Simulation summary

According to PBEsol, Ge2 Si1 Sn1 (P3m1) has an E_form of 0.1 eV/atom.

According to AM05, ThPtSn (F-43m) has an E_form of -1.0 eV/atom.

At the PBE level, Ba1 Fe2 Hf1 Si2 (P4mm) shows an E_form of -0.4 eV/atom.

At the optB86b-vdW level, ScGa3O6 (Cm) (remark: doubtful: it includes the strain energy of another functional's geometry) shows an E_form of -2.4 eV/atom.

At the PBE level, MgIn2GeO6 (P-6m2) shows an E_form of -1.7 eV/atom.

At the PBE+D3(BJ) level, Se5 Te3 W4 (P3m1) shows an E_form of -0.3 eV/atom.

According to PBE, Mg1 O4 Sc2 (Fd-3m) has an E_form of -3.4 eV/atom.

At the PBE level, La1 O6 Pb2 Ta1 (Pmm2) (remark: doubtful: it includes the strain energy of another functional's geometry) shows an E_form of -2.2 eV/atom.

According to PBE, Al2 B1 Sb4 Sc1 (P3m1) has an E_form of 0.1 eV/atom.

At the r2SCAN level, In5NAs4 (R3m) shows an E_form of -0.2 eV/atom.

According to r2SCAN+rVV10, Cd4SSeTe2 (P4/mmm) (remark: doubtful: it includes the strain energy of another functional's geometry) has an E_form of -0.5 eV/atom.

According to PBEsol, Ce2AsO2 (I4/mmm) has an E_form of -2.7 eV/atom.

At the SevenNet-0 (machine-learned potential) level, Bi2 Pd1 Pt1 Y2 (R3m) shows an E_form of -1.0 eV/atom.

According to LDA, Al1 Ga1 In1 P3 (Cm) (remark: doubtful: it includes the strain energy of another functional's geometry) has an E_form of -0.4 eV/atom.

At the PBE level, InGaZnO4 (R3m) shows an E_form of -1.6 eV/atom.

According to PET-OMAD-S (machine-learned potential), C1 N1 Nb1 Ta1 (P3m1) has an E_form of -0.4 eV/atom.

At the r2SCAN level, Cr1 N2 Ti1 (P3m1) (remark: doubtful: it includes the strain energy of another functional's geometry) shows an E_form of -1.0 eV/atom.

According to PBEsol, Bi1 Li1 Se6 Zr2 (Pmm2) has an E_form of -0.8 eV/atom.

According to LDA, galena (PbS) (initial structure: R3m) has an E_form of -0.6 eV/atom. When it is measured, the formation enthalpy is -100 kJ/mol (298 K).

According to r2SCAN+D3(BJ), Sb3 Se2 Te1 (P-3m1) (remark: doubtful: it includes the strain energy of another functional's geometry) has an E_form of -0.2 eV/atom.

At the MACE-MPA-0 (machine-learned potential) level, O2 P2 Te1 (I4/mmm) shows an E_form of -0.2 eV/atom.

At the PET-OMat-S (machine-learned potential) level, Cd1 I6 Pb2 (P3m1) (remark: doubtful: it includes the strain energy of another functional's geometry) shows an E_form of -0.8 eV/atom.

At the PBEsol level, PtNi3 (R-3m) (spins ferromagnetic) shows an E_form of 0.0 eV/atom.

According to rev-vdW-DF2, PbSi3C2Ge2 (P3m1) has an E_form of 0.2 eV/atom.